Computed values

formula & symmetry & case & method & density of states within about 0.4 eV of the Fermi level [states/eV per atom] \\
\hline
Zn$_{2}$Ru$_{2}$YC & P4/mmm & C-site Cl, substitution level 1/4 & vdW-DF3-opt1 & 0.451 \\
Pd$_{2}$Ta$_{3}$ & I4/mmm & neutral Ta monovacancy (next to 2 Pd and 12 Ta), simulation box of 25 atoms & HSE06 & 0.566 \\